DFT results

Ba3SbO [Pm-3m] was studied in r²SCAN+rVV10, where its density equals 5.89 g/cm³, its energy above competing phases equals 29 meV/atom, its cohesive energy equals 4.27 eV/atom and its states at Fermi level equals 0.51 per eV per atom.
Within r²SCAN+rVV10, rhombohedral ZnNiF<sub>6</sub> [R-3] is found to have a density of 4.59 g/cm³, an energy above competing phases of -99 meV/atom and a cohesive energy of 3.54 eV/atom.
Within r2SCAN, AcMg2Cu [Cmcm] is found to have a density of 5.61 g/cm³, an energy above competing phases of 1 meV/atom, a cohesive energy of 2.85 eV/atom and a states at Fermi level of 0.54 per eV per atom.
Within r2SCAN, orthorhombic La<sub>3</sub>Pd<sub>2</sub>Sn<sub>3</sub> [Cmcm] is found to have a density of 7.69 g/cm³, an energy above competing phases of 10 meV/atom, a cohesive energy of 4.66 eV/atom and a states at Fermi level of 0.39 per eV per atom.
hexagonal AcAl<sub>3</sub> [P6<sub>3</sub>/mmc] was studied in r2SCAN, where its density equals 5.23 g/cm³, its energy above competing phases equals -16 meV/atom, its cohesive energy equals 3.98 eV/atom and its states at Fermi level equals 0.36 per eV per atom.
Within r2SCAN, alpha-cristobalite SiO2 [P41212] is found to have a density of 2.32 g/cm³, an energy above competing phases of 7 meV/atom and a cohesive energy of 6.46 eV/atom. As measured, it has a density of 2.26 g/cm³ (cristobalite, X-ray density, phase in fly ash sintered at 1200 C, X-ray diffraction) and a cohesive energy of 1855.3 kJ/mol (α-cristobalite, 298 K, enthalpy of atomisation from thermochemical data).
Within r2SCAN, CsCl-type ZrRu is found to have a density of 9.22 g/cm³, an energy above competing phases of -222 meV/atom and a states at Fermi level of 0.24 per eV per atom.
Within r2SCAN, alpha-WO<sub>3</sub> [P4/nmm] is found to have a density of 6.89 g/cm³ and an energy above competing phases of 10 meV/atom. In the lab, WO3 (P21/c) shows a density of 7.16 g/cm³.
orthorhombic Pr<sub>4</sub>As<sub>3</sub>Se [Cmmm] was studied in r2SCAN, where its density equals 6.42 g/cm³, its energy above competing phases equals 1 meV/atom and its states at Fermi level equals 0.22 per eV per atom.
orthorhombic Ca<sub>3</sub>Pd<sub>2</sub>Ga<sub>2</sub> [Pbcm] was studied in r2SCAN, where its density equals 4.97 g/cm³, its energy above competing phases equals -21 meV/atom, its cohesive energy equals 3.62 eV/atom and its states at Fermi level equals 0.41 per eV per atom.
KAlMo2O8 [P-3m1] was studied in r2SCAN, where its density equals 3.42 g/cm³, its energy above competing phases equals -15 meV/atom and its cohesive energy equals 5.64 eV/atom. In the lab, KAlMo2O8 (P-3m1) shows a density of 3.42 g/cm³ (directly measured density).
Heusler SmCu₂In was studied in r2SCAN, where its density equals 8.78 g/cm³, its energy above competing phases equals 24 meV/atom and its states at Fermi level equals 0.32 per eV per atom.
Within r²SCAN+U, triclinic RbCu<sub>5</sub>V<sub>3</sub>O<sub>13</sub> [P-1] is found to have a density of 4.73 g/cm³ and an energy above competing phases of 8 meV/atom.
triclinic CuVF<sub>6</sub> [P-1] was studied in r2SCAN, where its density equals 3.91 g/cm³, its energy above competing phases equals -28 meV/atom and its cohesive energy equals 4.39 eV/atom.
cubic CaHfNi<sub>2</sub> [Fm-3m] was studied in r2SCAN, where its density equals 8.27 g/cm³, its energy above competing phases equals 337 meV/atom, its cohesive energy equals 4.49 eV/atom and its states at Fermi level equals 0.65 per eV per atom.
Within r²SCAN+rVV10, TlAsF6 [R-3] is found to have a density of 5.65 g/cm³, an energy above competing phases of -168 meV/atom and a cohesive energy of 3.67 eV/atom.
LiSc3S4 [C2/m] was studied in r2SCAN, where its density equals 3.19 g/cm³, its energy above competing phases equals 0 meV/atom, its cohesive energy equals 5.27 eV/atom and its states at Fermi level equals 0.36 per eV per atom.
Nd3GaTe2 [C2/m] was studied in HSE06, where its density equals 6.76 g/cm³ and its energy above competing phases equals 20 meV/atom.
Within r2SCAN, tetragonal ordered HgGe<sub>0.5</sub>Si<sub>0.5</sub>P<sub>2</sub> [I-4] is found to have a density of 5.97 g/cm³, an energy above competing phases of 4 meV/atom and a cohesive energy of 2.94 eV/atom.
Within r²SCAN+rVV10, triclinic In<sub>5</sub>PbSb<sub>3</sub>Te [P1] is found to have a density of 5.93 g/cm³, an energy above competing phases of 56 meV/atom, a cohesive energy of 2.88 eV/atom and a states at Fermi level of 0.00 per eV per atom.
Within r2SCAN, tetragonal SrMn<sub>2</sub>As<sub>2</sub> [I4/mmm] is found to have a density of 5.28 g/cm³, an energy above competing phases of -117 meV/atom and a cohesive energy of 3.72 eV/atom.
Sc4Co3Al16 [P4/mmm] was studied in r2SCAN, where its density equals 3.52 g/cm³, its energy above competing phases equals 32 meV/atom, its cohesive energy equals 4.29 eV/atom and its states at Fermi level equals 0.24 per eV per atom.
Within r²SCAN+rVV10, CuHg2InSe4 [Cm] is found to have a density of 7.03 g/cm³, an energy above competing phases of 32 meV/atom and a cohesive energy of 2.75 eV/atom.
Within r²SCAN+rVV10, monoclinic NdYBr<sub>3</sub> [C2/m] is found to have a density of 5.09 g/cm³ and an energy above competing phases of -1 meV/atom.